First-principles data

At the r2SCAN+rVV10 level, Sr/Si co-substituted GaN in the layered hexagonal phase, kept flat, with cation-site fractions of 4.17% and 4.17%, respectively (fully relaxed Ga₄₄Sr₂Si₂N₄₈ supercell, one special quasi-random structure) shows an effective coordination number of Ga of 3.6, a mean bond length of Ga of 1.947 Å, an effective coordination number of Sr of 4.6, a mean bond length of Sr of 2.336 Å, an effective coordination number of Si of 4.5 and a mean bond length of Si of 1.863 Å.